Relaxed structures from a DFT study of an O vacancy near the interface of SiO2 on the polar faces of 4H-SiC (model 3)

They can include metastable forms and reference structures, such as a clean host or a free molecule. Learned potentials proposed many of the starting structures, and made any amorphous part.

A periodic cell (C91H8O61Si119, charge +2), relaxed in r2SCAN:
279
Lattice="11.0972 0 0 -0.4268 11.089 0 -0.2774 0.1456 26.3739" pbc="T T T"
C 4.098 4.514 0.582
C 3.252 7.508 0.555
C 5.489 9.66 0.639
C 11.073 0.064 0.742
C 7.988 0.808 0.673
C 4.995 1.547 0.659
C 1.918 2.18 0.689
C 10.095 3.022 0.718
C 7.107 3.78 0.663
C 1.129 5.231 0.72
C 6.287 6.724 0.737
C 2.352 10.436 0.726
C 9.267 5.979 0.781
C 0.292 8.183 0.77
C 8.475 8.991 0.829
Si 3.683 2.775 1.198
Si 2.841 5.76 1.239
Si 4.15 10.9 1.212
Si 9.717 1.278 1.274
Si 6.7 2.049 1.294
Si 0.682 3.518 1.321
Si 8.812 4.258 1.311
Si 5.822 4.998 1.285
Si 7.995 7.215 1.337
Si 4.987 7.962 1.272
Si 1.988 8.671 1.328
Si -0.14 6.467 1.352
Si 10.185 9.457 1.409
Si 7.136 10.203 1.359
Si 1.56 0.549 1.571
C 3.693 2.771 3.133
C 4.136 10.897 3.148
C 9.701 1.285 3.195
C 6.697 2.033 3.184
C 0.726 3.505 3.207
C 8.831 4.245 3.205
C 5.836 4.992 3.178
C 2.863 5.744 3.155
C -0.119 6.468 3.235
C 7.993 7.223 3.222
C 4.988 7.953 3.174
C 2.016 8.685 3.221
C 7.139 10.171 3.23
C 10.154 9.434 3.28
C 1.59 0.55 3.367
Si 6.268 0.308 3.824
Si 8.408 2.52 3.829
Si 5.409 3.269 3.802
Si 2.437 4.015 3.809
Si 10.539 4.747 3.849
Si 7.55 5.485 3.83
Si 4.561 6.229 3.814
Si 1.589 6.958 3.849
Si 6.697 8.442 3.838
Si 3.72 9.182 3.831
Si 3.318 1.057 3.852
Si 0.285 1.8 3.89
Si 9.7 7.704 3.873
Si 0.744 9.898 3.929
Si 8.85 10.662 3.868
C 6.281 0.298 5.722
C 3.313 1.049 5.746
C 8.42 2.516 5.727
C 5.425 3.262 5.704
C 2.448 4.007 5.716
C 10.56 4.743 5.742
C 7.563 5.48 5.725
C 4.573 6.223 5.714
C 1.599 6.96 5.745
C 6.707 8.431 5.733
C 3.725 9.179 5.733
C 0.308 1.791 5.771
C 9.706 7.699 5.762
C 0.749 9.907 5.803
C 8.853 10.651 5.758
Si 6.707 2.024 6.34
Si 5.852 4.987 6.342
Si 1.602 0.556 6.397
Si 9.701 1.288 6.378
Si 3.728 2.775 6.358
Si 0.748 3.517 6.378
Si 8.852 4.246 6.352
Si 2.877 5.726 6.365
Si -0.104 6.469 6.383
Si 7.995 7.204 6.365
Si 5.001 7.94 6.362
Si 2.032 8.675 6.4
Si 10.133 9.419 6.408
Si 7.14 10.152 6.364
Si 4.156 10.897 6.37
C 6.712 2.02 8.224
C 3.726 2.773 8.242
C 8.865 4.251 8.233
C 5.855 4.988 8.229
C 8.007 7.205 8.249
C 1.599 0.556 8.292
C 9.71 1.282 8.254
C 0.755 3.515 8.268
C 2.876 5.727 8.257
C -0.095 6.477 8.273
C 5.001 7.935 8.253
C 2.03 8.677 8.291
C 10.139 9.421 8.299
C 7.148 10.142 8.253
C 4.154 10.893 8.255
Si 7.152 3.752 8.836
Si 10.987 0.057 8.935
Si 8.003 0.781 8.865
Si 4.998 1.534 8.872
Si 2.037 2.281 8.921
Si 10.144 3.003 8.878
Si 4.149 4.487 8.887
Si 1.179 5.239 8.916
Si 9.297 5.98 8.884
Si 6.303 6.712 8.87
Si 3.303 7.437 8.925
Si 0.328 8.196 8.949
Si 8.439 8.916 8.925
Si 5.439 9.656 8.887
Si 2.455 10.401 8.921
C 8.001 0.768 10.736
C 7.16 3.754 10.698
C 6.316 6.715 10.747
C -0.114 0.065 10.843
C 4.992 1.534 10.756
C 2.043 2.288 10.828
C 10.147 2.992 10.756
C 4.144 4.489 10.779
C 1.176 5.242 10.814
C 9.319 5.984 10.768
C 3.297 7.432 10.834
C 8.455 8.906 10.838
C 5.441 9.649 10.772
C 2.456 10.406 10.816
C 0.337 8.211 10.868
Si 6.717 2.024 11.296
Si 8.876 4.251 11.322
Si 5.871 4.988 11.316
Si 9.662 1.295 11.441
Si 0.736 3.519 11.426
Si 8.02 7.162 11.449
Si 5.019 7.92 11.406
Si 7.149 10.14 11.404
Si 4.171 10.894 11.41
Si 1.605 0.562 11.454
Si 3.758 2.783 11.48
Si 2.871 5.704 11.49
Si -0.087 6.482 11.479
Si 2.049 8.7 11.509
Si 10.148 9.44 11.531
C 6.723 1.996 13.103
C 8.916 4.253 13.141
C 5.867 4.984 13.127
C 1.615 0.589 13.332
C 0.715 3.518 13.3
C 5.036 7.877 13.277
C 7.147 10.109 13.275
C 4.204 10.884 13.293
C 9.618 1.297 13.361
C 2.876 5.672 13.443
C -0.051 6.488 13.394
C 8.038 7.108 13.37
C 2.092 8.722 13.439
C 3.8 2.782 13.452
C 10.166 9.461 13.487
Si 6.336 0.338 13.81
Si 3.368 1.028 13.937
Si 0.244 1.797 13.862
Si 8.285 2.66 13.88
Si 5.654 3.304 13.908
Si 10.52 4.764 13.91
Si 7.541 5.268 13.901
Si 4.643 6.135 13.89
Si 6.746 8.352 13.865
Si 9.723 7.686 14.037
Si 3.865 9.161 13.991
Si 8.785 10.658 14.021
Si 2.392 3.914 14.063
Si 1.665 6.996 14.058
Si 0.82 9.996 14.093
C 7.169 3.734 15.123
O 6.499 0.578 15.42
O 0.097 1.86 15.47
O 10.217 4.828 15.532
O 4.885 5.911 15.491
H 9.707 7.654 15.517
O 6.717 8.243 15.484
O 3.439 0.855 15.554
O 4.245 9.14 15.615
O 8.48 10.657 15.649
O 2.053 3.628 15.686
O 1.819 7.182 15.685
O 1.044 10.243 15.73
H 7.176 3.727 16.208
Si 1.019 2.637 16.546
Si 5.566 8.731 16.522
Si 7.148 11.095 16.497
Si 2.429 0.168 16.621
Si 10.533 4.882 17.123
Si 4.76 6.005 17.101
Si 1.916 6.728 17.244
O 6.313 9.943 17.297
O 1.717 1.439 17.357
O 8.007 1.152 17.529
O 0.003 3.419 17.527
O 3.221 5.826 17.5
O 0.632 5.852 17.5
O 5.238 7.505 17.52
O 5.588 4.826 17.813
O 2.784 10.544 17.823
O 9.352 5.505 18.038
O 1.891 7.842 18.413
Si 7.734 1.622 19.037
O 7.169 3.142 19.048
Si 5.843 4.062 19.223
O 10.566 7.655 19.403
Si 2.659 10.526 19.441
Si 9.67 6.287 19.454
O 4.59 3.131 19.652
Si 0.965 8.221 19.704
O 6.646 0.648 19.755
O 1.227 9.829 19.835
O 9.121 1.511 19.884
O 3.903 9.593 19.915
O 8.232 6.724 20.018
O 3.175 0.917 20.107
O 6.085 5.191 20.35
O 10.44 5.187 20.38
O 5.917 7.847 20.509
Si 3.968 2.157 20.798
Si 6.833 6.551 20.789
Si 4.826 8.911 21.05
O 1.395 7.612 21.154
Si 6.388 0.556 21.363
Si 9.18 1.642 21.497
O 5.156 1.539 21.723
O 3.025 3.031 21.778
O 9.412 3.192 21.85
Si 10.384 4.479 21.83
O 5.627 10.12 21.796
O 7.749 1.098 22.071
O 2.82 5.681 22.093
O 3.853 8.106 22.051
O 10.353 0.783 22.242
Si 2.5 7.26 22.276
O 0.735 4.081 22.404
O 7.171 6.401 22.372
Si 2.331 4.226 22.604
O 9.707 5.535 22.835
Si 8.309 6.016 23.436
O 9.005 9.716 23.391
Si 9.716 11.162 23.683
O 2.029 7.605 23.836
O 2.699 4.186 24.207
O 8.729 7.313 24.294
Si 8.157 8.787 24.418
O 7.77 4.973 24.528
O 6.538 8.696 24.47
O 9.069 0.889 24.575
O 7.164 2.471 24.645
O 5.277 4.141 24.595
O 4.092 6.416 24.748
O 3.994 9.116 24.659
O 5.956 11.151 24.655
Si 3.182 7.742 25.01
Si 3.912 4.832 25.08
Si 5.42 9.695 25.144
Si 7.584 1.034 25.19
Si 6.76 3.913 25.175
Si 0.645 0.409 25.468
O 1.304 1.973 25.682
O 1.627 10.591 25.699
O 8.567 9.442 25.833
H 4.741 1.695 25.933
H 9.846 3.189 25.993
H 0.795 5.368 25.995
H 6.044 6.867 26.015
H -0.004 8.338 26.046
H 9.019 6.142 26.066

A periodic cell (C91H8O61Si119, charge +2), relaxed in HSE06:
279
Lattice="11.0972 0 0 -0.4268 11.089 0 -0.2774 0.1456 26.3739" pbc="T T T"
C 4.102 4.504 0.606
C 3.241 7.486 0.578
C 7.999 0.791 0.7
C 4.997 1.537 0.698
C 10.099 3.027 0.745
C 7.113 3.763 0.685
C 1.126 5.228 0.747
C 5.464 9.652 0.688
C 11.063 0.081 0.773
C 1.934 2.223 0.782
C 9.264 5.975 0.791
C 6.278 6.711 0.769
C 0.293 8.179 0.767
C 8.47 8.983 0.773
C 2.358 10.428 0.785
Si 9.707 1.309 1.325
Si 6.7 2.042 1.335
Si 3.708 2.778 1.258
Si 8.816 4.258 1.344
Si 5.825 4.987 1.32
Si 2.838 5.744 1.273
Si 4.976 7.937 1.315
Si 1.988 8.655 1.346
Si 4.157 10.898 1.277
Si 0.684 3.529 1.375
Si -0.139 6.46 1.373
Si 7.993 7.205 1.352
Si 10.178 9.422 1.402
Si 7.139 10.174 1.38
Si 1.623 0.564 1.679
C 9.699 1.285 3.215
C 6.697 2.027 3.205
C 3.693 2.769 3.168
C 0.717 3.509 3.245
C 8.826 4.245 3.224
C 5.833 4.983 3.198
C 2.858 5.737 3.174
C -0.125 6.469 3.247
C 7.988 7.224 3.227
C 4.978 7.946 3.198
C 2.009 8.682 3.23
C 7.136 10.163 3.237
C 4.128 10.895 3.182
C 10.143 9.436 3.266
C 1.581 0.552 3.433
Si 5.411 3.264 3.835
Si 2.433 4.014 3.843
Si 7.548 5.483 3.848
Si 4.557 6.219 3.84
Si 6.271 0.301 3.85
Si 3.328 1.059 3.903
Si 0.275 1.812 3.931
Si 8.405 2.523 3.857
Si 10.535 4.75 3.877
Si 1.585 6.953 3.867
Si 9.695 7.699 3.884
Si 6.693 8.433 3.857
Si 3.712 9.173 3.86
Si 8.846 10.656 3.883
Si 0.735 9.88 3.95
C 6.276 0.295 5.733
C 8.414 2.516 5.738
C 5.42 3.259 5.72
C 2.441 4.006 5.732
C 7.556 5.48 5.732
C 4.565 6.22 5.725
C 6.698 8.43 5.738
C 3.714 9.178 5.746
C 3.307 1.049 5.771
C 0.298 1.792 5.791
C 10.551 4.746 5.756
C 1.591 6.959 5.752
C 9.698 7.702 5.763
C 0.737 9.903 5.81
C 8.846 10.65 5.761
Si 1.589 0.555 6.413
Si 9.69 1.287 6.393
Si 6.7 2.024 6.356
Si 3.72 2.78 6.378
Si 0.738 3.521 6.395
Si 8.842 4.249 6.365
Si 5.845 4.988 6.355
Si 2.867 5.727 6.379
Si -0.115 6.472 6.392
Si 7.986 7.204 6.372
Si 4.991 7.939 6.373
Si 2.02 8.672 6.413
Si 10.121 9.418 6.418
Si 7.133 10.149 6.374
Si 4.15 10.894 6.388
C 6.704 2.018 8.228
C 3.717 2.773 8.248
C 8.856 4.25 8.235
C 5.846 4.986 8.231
C 7.999 7.205 8.245
C 1.589 0.554 8.295
C 9.7 1.28 8.256
C 0.746 3.515 8.273
C 2.866 5.727 8.26
C -0.105 6.478 8.273
C 4.992 7.935 8.253
C 2.02 8.677 8.293
C 10.13 9.421 8.298
C 7.141 10.141 8.252
C 4.146 10.892 8.259
Si 7.141 3.754 8.834
Si 10.974 0.058 8.933
Si 7.993 0.782 8.862
Si 4.987 1.537 8.872
Si 2.025 2.284 8.922
Si 10.131 3.004 8.876
Si 4.137 4.491 8.887
Si 1.166 5.241 8.914
Si 9.285 5.981 8.88
Si 6.293 6.714 8.865
Si 3.291 7.44 8.923
Si 0.316 8.197 8.946
Si 8.429 8.916 8.92
Si 5.429 9.657 8.883
Si 2.443 10.402 8.919
C 7.992 0.768 10.726
C 4.981 1.534 10.749
C 10.138 2.991 10.748
C 7.151 3.754 10.691
C 6.307 6.716 10.736
C 10.972 0.066 10.837
C 2.034 2.288 10.823
C 4.133 4.489 10.773
C 1.165 5.242 10.807
C 9.309 5.984 10.758
C 3.287 7.433 10.826
C 8.446 8.903 10.825
C 5.43 9.649 10.761
C 2.443 10.405 10.808
C 0.328 8.21 10.859
Si 6.711 2.021 11.273
Si 8.871 4.247 11.303
Si 5.864 4.985 11.294
Si 1.596 0.559 11.437
Si 9.656 1.293 11.423
Si 0.728 3.516 11.408
Si 8.013 7.157 11.429
Si 5.013 7.918 11.384
Si 7.144 10.136 11.375
Si 4.16 10.89 11.387
Si 3.751 2.78 11.464
Si 2.862 5.702 11.47
Si -0.096 6.479 11.459
Si 2.04 8.697 11.492
Si 10.142 9.437 11.509
C 6.709 1.998 13.079
C 8.905 4.258 13.124
C 5.851 4.989 13.106
C 7.136 10.109 13.245
C 1.601 0.593 13.319
C 9.604 1.303 13.347
C 0.703 3.521 13.286
C 5.023 7.882 13.256
C 4.185 10.883 13.27
C 3.791 2.786 13.439
C 2.86 5.677 13.425
C -0.065 6.492 13.374
C 8.023 7.107 13.351
C 2.078 8.724 13.428
C 10.156 9.461 13.464
Si 6.321 0.332 13.753
Si 0.233 1.799 13.835
Si 8.276 2.658 13.843
Si 4.629 6.138 13.847
Si 6.737 8.352 13.825
Si 3.357 1.029 13.909
Si 5.644 3.304 13.871
Si 10.512 4.766 13.878
Si 7.531 5.266 13.862
Si 2.385 3.916 14.029
Si 1.648 6.995 14.026
Si 9.71 7.686 14.002
Si 3.853 9.161 13.958
Si 8.779 10.656 13.971
Si 0.807 9.997 14.065
C 7.157 3.732 15.084
O 6.456 0.542 15.371
O 0.09 1.868 15.449
O 3.423 0.86 15.535
O 10.228 4.848 15.516
O 4.858 5.931 15.459
H 9.692 7.658 15.484
O 6.711 8.257 15.451
O 4.229 9.132 15.593
O 8.47 10.64 15.607
O 2.047 3.639 15.665
O 1.782 7.175 15.668
O 1.028 10.249 15.715
H 7.163 3.73 16.167
Si 7.122 11.061 16.405
Si 1.016 2.65 16.505
Si 5.556 8.731 16.475
Si 2.405 0.182 16.585
Si 10.542 4.895 17.092
Si 4.734 6.032 17.05
Si 1.894 6.746 17.218
O 1.702 1.453 17.337
O 6.307 9.94 17.267
O 7.959 1.17 17.405
O 0.011 3.435 17.507
O 0.615 5.877 17.53
O 3.207 5.863 17.495
O 5.241 7.513 17.493
O 5.55 4.839 17.769
O 2.752 10.574 17.817
O 9.358 5.501 18.035
O 1.873 7.86 18.4
Si 7.703 1.652 18.878
O 7.133 3.145 18.99
Si 5.81 4.078 19.155
Si 9.681 6.305 19.423
O 10.557 7.682 19.422
Si 2.664 10.518 19.42
O 4.579 3.128 19.611
O 6.724 0.641 19.698
O 9.139 1.554 19.673
Si 0.972 8.22 19.7
O 3.923 9.584 19.875
O 1.249 9.825 19.869
O 8.242 6.717 20.015
O 3.232 0.887 20.149
O 6.086 5.17 20.304
O 10.461 5.221 20.372
O 5.917 7.811 20.532
Si 4.002 2.167 20.776
Si 6.842 6.512 20.768
Si 4.811 8.874 21.012
O 1.403 7.59 21.147
Si 9.36 1.658 21.225
Si 6.372 0.505 21.253
O 5.273 1.588 21.66
O 9.583 3.121 21.744
O 5.632 10.107 21.734
O 3.093 3.025 21.792
Si 10.464 4.502 21.799
O 7.899 0.897 21.983
O 3.834 8.14 22.048
O 10.219 0.545 22.059
O 2.877 5.69 22.079
O 7.173 6.292 22.343
Si 2.503 7.257 22.279
O 0.807 4.1 22.365
Si 2.403 4.24 22.602
O 9.703 5.439 22.845
Si 8.572 11.104 23
O 8.328 9.549 23.107
Si 8.298 5.931 23.425
O 2.025 7.568 23.836
O 2.742 4.182 24.197
O 8.669 7.267 24.247
O 8.98 0.7 24.436
Si 7.924 8.654 24.424
O 7.792 4.88 24.514
O 5.293 4.122 24.62
O 6.337 8.514 24.601
O 7.163 2.402 24.67
O 3.891 9.135 24.706
O 5.979 11.048 24.668
O 4.086 6.405 24.767
Si 3.153 7.713 25.045
Si 3.931 4.823 25.116
Si 6.765 3.862 25.212
Si 5.327 9.649 25.226
Si 7.558 0.97 25.257
O 1.316 2.124 25.681
O 8.473 9.402 25.739
O 1.67 10.646 25.686
Si 0.847 0.582 25.8
H 4.732 1.686 25.974
H 9.852 3.205 26.023
H 0.791 5.353 26.024
H -0.003 8.316 26.044
H 9.02 6.127 26.078
H 6.011 6.847 26.051

A periodic cell (C91H8O61Si119, charge +1, net moment 1 μB), relaxed in HSE06:
279
Lattice="11.0972 0 0 -0.4268 11.089 0 -0.2774 0.1456 26.3739" pbc="T T T"
C 4.1 4.503 0.616
C 3.237 7.487 0.589
C 7.995 0.794 0.703
C 4.996 1.537 0.711
C 10.102 3.025 0.748
C 7.112 3.765 0.69
C 5.463 9.651 0.694
C 11.085 0.084 0.75
C 1.933 2.215 0.783
C 1.123 5.23 0.755
C 9.265 5.976 0.797
C 6.279 6.712 0.775
C 0.295 8.183 0.781
C 8.473 8.987 0.785
C 2.359 10.429 0.796
Si 9.738 1.285 1.305
Si 6.697 2.039 1.337
Si 3.687 2.767 1.263
Si 8.823 4.253 1.341
Si 5.822 4.987 1.322
Si 2.835 5.745 1.276
Si 4.973 7.939 1.317
Si 4.137 10.896 1.282
Si 0.697 3.515 1.369
Si -0.135 6.467 1.375
Si 7.997 7.211 1.354
Si 1.99 8.673 1.358
Si 10.192 9.459 1.391
Si 7.139 10.177 1.379
Si 1.592 0.558 1.612
C 9.699 1.285 3.212
C 6.699 2.028 3.212
C 3.698 2.771 3.178
C 0.718 3.51 3.249
C 8.828 4.245 3.226
C 5.833 4.984 3.204
C 2.859 5.737 3.181
C 7.989 7.224 3.232
C 4.978 7.946 3.204
C 2.01 8.678 3.245
C 7.137 10.165 3.241
C 4.133 10.894 3.192
C -0.125 6.469 3.253
C 10.143 9.435 3.268
C 1.583 0.55 3.403
Si 6.269 0.301 3.849
Si 8.412 2.518 3.85
Si 5.41 3.262 3.835
Si 2.432 4.01 3.84
Si 7.55 5.482 3.845
Si 4.557 6.219 3.839
Si 3.314 1.054 3.888
Si 0.285 1.801 3.914
Si 10.539 4.747 3.872
Si 1.585 6.954 3.868
Si 9.699 7.705 3.879
Si 6.694 8.435 3.854
Si 3.711 9.175 3.86
Si 0.737 9.893 3.937
Si 8.851 10.658 3.876
C 6.278 0.296 5.738
C 8.416 2.516 5.74
C 5.422 3.26 5.725
C 2.442 4.006 5.736
C 7.557 5.48 5.735
C 4.566 6.22 5.73
C 6.699 8.431 5.741
C 3.307 1.048 5.77
C 0.3 1.791 5.787
C 10.551 4.746 5.759
C 1.591 6.957 5.758
C 9.699 7.701 5.766
C 3.717 9.177 5.751
C 0.738 9.905 5.809
C 8.847 10.65 5.762
Si 1.59 0.555 6.404
Si 9.693 1.287 6.385
Si 6.703 2.024 6.352
Si 3.721 2.777 6.372
Si 0.738 3.518 6.388
Si 8.844 4.248 6.36
Si 5.846 4.988 6.352
Si 2.867 5.726 6.376
Si -0.114 6.471 6.388
Si 7.988 7.205 6.367
Si 4.992 7.939 6.37
Si 2.02 8.674 6.407
Si 10.123 9.419 6.411
Si 7.135 10.151 6.37
Si 4.15 10.896 6.382
C 6.706 2.018 8.231
C 3.718 2.773 8.249
C 8.857 4.249 8.237
C 5.848 4.987 8.234
C 8 7.205 8.247
C 1.591 0.554 8.295
C 9.702 1.281 8.256
C 0.747 3.515 8.273
C 2.868 5.726 8.263
C -0.104 6.478 8.275
C 4.994 7.935 8.256
C 2.021 8.677 8.294
C 10.131 9.421 8.299
C 7.142 10.141 8.254
C 4.147 10.892 8.261
Si 7.143 3.754 8.831
Si 10.976 0.059 8.928
Si 7.995 0.782 8.858
Si 4.989 1.537 8.869
Si 2.026 2.283 8.918
Si 10.133 3.004 8.872
Si 4.138 4.49 8.884
Si 1.167 5.24 8.91
Si 9.287 5.981 8.877
Si 6.294 6.714 8.863
Si 3.292 7.44 8.919
Si 0.317 8.198 8.942
Si 8.431 8.916 8.916
Si 5.43 9.658 8.88
Si 2.443 10.402 8.915
C 7.994 0.768 10.727
C 10.139 2.991 10.749
C 7.153 3.754 10.692
C 6.308 6.716 10.738
C 10.974 0.065 10.837
C 4.983 1.533 10.751
C 2.035 2.288 10.824
C 4.135 4.489 10.774
C 1.166 5.242 10.807
C 9.31 5.983 10.759
C 3.288 7.433 10.828
C 8.448 8.904 10.826
C 5.432 9.649 10.763
C 2.445 10.405 10.809
C 0.329 8.21 10.86
Si 6.712 2.02 11.271
Si 8.873 4.247 11.301
Si 5.865 4.985 11.292
Si 1.597 0.559 11.435
Si 9.657 1.293 11.42
Si 0.73 3.516 11.405
Si 8.015 7.158 11.425
Si 5.014 7.918 11.381
Si 7.146 10.137 11.373
Si 4.162 10.89 11.385
Si 3.752 2.779 11.461
Si 2.863 5.702 11.467
Si -0.094 6.479 11.456
Si 2.041 8.697 11.489
Si 10.143 9.437 11.506
C 6.711 1.997 13.08
C 8.907 4.258 13.124
C 5.853 4.988 13.106
C 7.138 10.109 13.245
C 1.603 0.592 13.32
C 9.605 1.303 13.347
C 0.704 3.521 13.287
C 5.024 7.882 13.256
C 4.186 10.883 13.271
C 3.792 2.786 13.44
C 2.861 5.677 13.427
C -0.064 6.492 13.374
C 8.024 7.107 13.35
C 2.079 8.724 13.429
C 10.157 9.461 13.466
Si 6.323 0.332 13.752
Si 0.235 1.798 13.833
Si 8.278 2.657 13.841
Si 4.631 6.138 13.846
Si 6.739 8.352 13.823
Si 3.359 1.029 13.909
Si 5.646 3.303 13.87
Si 10.514 4.767 13.877
Si 7.532 5.266 13.861
Si 2.386 3.915 14.028
Si 1.649 6.995 14.026
Si 9.711 7.686 14
Si 3.855 9.16 13.957
Si 8.78 10.656 13.971
Si 0.809 9.997 14.065
C 7.16 3.732 15.084
O 6.457 0.542 15.372
O 0.092 1.866 15.448
O 3.425 0.861 15.536
O 10.231 4.85 15.516
O 4.861 5.931 15.459
H 9.691 7.657 15.483
O 6.714 8.257 15.45
O 4.231 9.13 15.594
O 8.47 10.643 15.608
O 2.048 3.639 15.665
O 1.778 7.176 15.669
O 1.031 10.249 15.717
H 7.166 3.729 16.167
Si 7.122 11.062 16.407
Si 1.016 2.649 16.505
Si 5.559 8.73 16.474
Si 2.408 0.182 16.587
Si 10.543 4.894 17.094
Si 4.737 6.03 17.05
Si 1.895 6.747 17.218
O 1.703 1.453 17.337
O 6.308 9.939 17.266
O 7.956 1.168 17.41
O 0.008 3.432 17.505
O 0.624 5.867 17.531
O 3.21 5.867 17.493
O 5.247 7.511 17.492
O 5.547 4.833 17.767
O 2.756 10.577 17.819
O 9.362 5.506 18.033
O 1.871 7.861 18.398
Si 7.703 1.65 18.886
O 7.132 3.145 18.985
Si 5.809 4.076 19.158
Si 9.68 6.307 19.428
O 10.559 7.683 19.419
Si 2.669 10.519 19.425
O 4.581 3.125 19.614
O 6.723 0.642 19.705
O 9.138 1.559 19.676
Si 0.974 8.22 19.705
O 3.924 9.579 19.874
O 1.25 9.827 19.863
O 8.237 6.722 20.004
O 3.24 0.888 20.151
O 6.086 5.175 20.298
O 10.456 5.223 20.374
O 5.918 7.813 20.532
Si 4.006 2.167 20.787
Si 6.843 6.514 20.77
Si 4.81 8.874 21.019
O 1.405 7.592 21.147
Si 9.35 1.66 21.234
Si 6.383 0.506 21.268
O 5.28 1.59 21.665
O 9.562 3.132 21.736
O 5.63 10.107 21.734
O 3.095 3.029 21.792
Si 10.458 4.501 21.805
O 7.906 0.895 21.985
O 3.832 8.133 22.045
O 10.226 0.56 22.054
O 2.863 5.688 22.08
O 7.18 6.288 22.338
Si 2.499 7.256 22.291
O 0.803 4.093 22.355
Si 2.397 4.237 22.613
O 9.705 5.448 22.846
Si 8.61 11.112 23.028
O 8.349 9.557 23.115
Si 8.297 5.931 23.434
O 2.016 7.572 23.837
O 2.736 4.184 24.202
O 8.659 7.27 24.249
O 8.938 0.725 24.441
Si 7.925 8.664 24.431
O 7.791 4.869 24.507
O 5.288 4.15 24.62
O 6.336 8.524 24.589
O 7.116 2.403 24.672
O 3.889 9.128 24.702
O 5.95 11.052 24.669
O 4.063 6.409 24.77
Si 3.92 4.828 25.131
Si 3.137 7.721 25.061
Si 6.753 3.867 25.22
Si 5.318 9.649 25.233
Si 7.525 0.975 25.264
Si 0.751 0.509 25.542
O 1.339 2.062 25.747
O 8.464 9.404 25.747
O 1.667 10.623 25.755
H 4.718 1.681 25.986
H 9.868 3.199 26.026
H 0.792 5.355 26.031
H 9.025 6.13 26.084
H 6.01 6.849 26.057
H 0.014 8.333 26.058
